Calculated properties

At the DFT (r2SCAN) level, Ni2Te3 (R-3c) shows an absorptive part of the interband relative permittivity at 3 eV of 10 and an absorptive part of the interband relative permittivity at 5 eV of 5.1.
According to DFT (r2SCAN), LaNi4Cu8 (I4/mmm) has an abs(CQ) for Ni of 11.6 MHz and a highest nuclear quadrupole resonance frequency of nickel of 6.66 MHz.
According to DFT (r2SCAN), Nb4GaSnC2 (P-6m2) has an electronic density of states at the Fermi level N(EF) of 0.45 per eV per atom.
At the hybrid DFT (HSE06) level, La6Sn3N2 (I4/mmm) shows a computed band gap with SOC of 0.00 eV.